Simulation summary

When monoclinic Hf2V6SiGe3 in C2 is calculated with PET-OMat-S (machine-learned potential), the G_VRH is 79.29 GPa, the isotropic Young's modulus in the Voigt–Reuss–Hill (VRH) scheme is 203.1 GPa, the polycrystalline Poisson's ratio ν (Hill average) is 0.281, the polycrystalline P-wave velocity is 5.636 km/s, the vt (polycrystal) is 3.112 km/s and the Debye temperature (elastic) is 415.3 K.